First-principles data

Compound  Space group  Theory  Remark  Result
Ge3NiZr3  C2/m  r2SCAN  -  second-order elastic constant C11 273 GPa; second-order elastic constant C12 105 GPa; second-order elastic constant C13 66.2 GPa; second-order elastic constant C22 221 GPa; second-order elastic constant C23 108 GPa; second-order elastic constant C33 254 GPa
Fe2Sb3Te  Pm  r2SCAN  -  second-order elastic constant C44 54.5 GPa; second-order elastic constant C55 96.6 GPa; second-order elastic constant C66 81.1 GPa; second-order elastic constant C15 0.7 GPa; second-order elastic constant C25 -3.3 GPa; second-order elastic constant C35 0.5 GPa
La4Pd3Ru  Pmm2  r2SCAN  -  second-order elastic constant C44 33.0 GPa; second-order elastic constant C55 15.8 GPa; second-order elastic constant C66 21.7 GPa
Ga2LaPd4Y  P-6m2  r2SCAN  -  second-order elastic constant C11 169 GPa; second-order elastic constant C12 95.0 GPa; second-order elastic constant C13 69.8 GPa; second-order elastic constant C33 133 GPa; second-order elastic constant C44 28.4 GPa
CeCl5K  C2/c  r2SCAN+rVV10  -  second-order elastic constant C44 7.0 GPa; second-order elastic constant C55 12.0 GPa; second-order elastic constant C66 3.7 GPa; second-order elastic constant C15 0.4 GPa; second-order elastic constant C25 -4.6 GPa; second-order elastic constant C35 -9.8 GPa
C12H16Cs2N12O16Zn  C2/m  r2SCAN+rVV10  elastically unstable  second-order elastic constant C11 47.3 GPa; second-order elastic constant C12 30.1 GPa; second-order elastic constant C13 24.3 GPa; second-order elastic constant C22 77.1 GPa; second-order elastic constant C23 15.5 GPa; second-order elastic constant C33 29.1 GPa
CGe2Hf4N  P-3m1  r2SCAN  -  second-order elastic constant C11 276 GPa; second-order elastic constant C12 98.5 GPa; second-order elastic constant C13 129 GPa; second-order elastic constant C33 293 GPa; second-order elastic constant C44 126 GPa; second-order elastic constant C14 0.6 GPa
Ni2Rh2Ti3  C2/m  r2SCAN  -  second-order elastic constant C11 265 GPa; second-order elastic constant C12 167 GPa; second-order elastic constant C13 145 GPa; second-order elastic constant C22 229 GPa; second-order elastic constant C23 184 GPa; second-order elastic constant C33 241 GPa
N6Sc8Zr  R-3  r2SCAN  -  second-order elastic constant C15 -12.2 GPa
Mn3NiO8Zn2  C2/m  r2SCAN+U  -  second-order elastic constant C44 67.7 GPa; second-order elastic constant C55 56.3 GPa; second-order elastic constant C66 73.9 GPa; second-order elastic constant C15 -15.8 GPa; second-order elastic constant C25 26.2 GPa; second-order elastic constant C35 3.0 GPa
Ni2Sn2Sr  C2/m  r2SCAN  elastically unstable  second-order elastic constant C44 16.5 GPa; second-order elastic constant C55 31.9 GPa; second-order elastic constant C66 -5.7 GPa; second-order elastic constant C15 4.9 GPa; second-order elastic constant C25 -12.0 GPa; second-order elastic constant C35 0.3 GPa
Dy4Ir7Ge6  Im-3m  r2SCAN  -  second-order elastic constant C11 300 GPa; second-order elastic constant C12 111 GPa; second-order elastic constant C44 115 GPa
GeS4Sr2  P2_1/m  r2SCAN+rVV10  -  second-order elastic constant C44 18.7 GPa; second-order elastic constant C55 30.1 GPa; second-order elastic constant C66 9.1 GPa; second-order elastic constant C15 -15.2 GPa; second-order elastic constant C25 1.8 GPa; second-order elastic constant C35 5.8 GPa
H8MnN4Na2  P2_1/c  r2SCAN  -  second-order elastic constant C11 30.8 GPa; second-order elastic constant C12 10.6 GPa; second-order elastic constant C13 10.5 GPa; second-order elastic constant C22 36.1 GPa; second-order elastic constant C23 14.5 GPa; second-order elastic constant C33 48.2 GPa
Ge3Sc2Zn3  Pmmm  r2SCAN  -  second-order elastic constant C44 24.3 GPa; second-order elastic constant C55 41.9 GPa; second-order elastic constant C66 59.2 GPa
CuInPtTi  F-43m  r2SCAN  -  second-order elastic constant C11 170 GPa; second-order elastic constant C12 160 GPa; second-order elastic constant C44 80.2 GPa